| crystal | space group | system | functional | remark | highest zone-center phonon [cm⁻¹] |
|---|---|---|---|---|---|
| Pd-In compound Pd₃In | Pm3̄m | -1.6% uniaxial strain along [110] | r2SCAN meta-GGA | without LO-TO splitting | 201 |
| STeW | R3m | at 1 GPa | rev-vdW-DF2 | without LO-TO splitting | 387 |
| CoPt8 | I4/mmm | - | EAM (force field) | without LO-TO splitting | 194 |
| tin magnesium selenide SnMgSe₂ | P6₃mc | +1.6% uniaxial strain along [1-100] | DFT-LDA | doubtful: the differences between the cells may be largely numerical noise or rounding; without LO-TO splitting | 323 |
| CaSn2Se3 | Immm | +1.5% shear strain between [001] and [010] | DFT (PBEsol) | without LO-TO splitting | 186 |
| As₂In₇P₂Sb₃ | R3m | -1.2% uniaxial strain along [0001] | DFT (PBEsol) | without LO-TO splitting | 299 |
| As₂Ga₂In₅Sb₅ | R3m | - | r2SCAN meta-GGA | without LO-TO splitting | 241 |
| CFe₂Si₂Y₂ | C2/m | at 6 GPa | r2SCAN meta-GGA | without LO-TO splitting | 886 |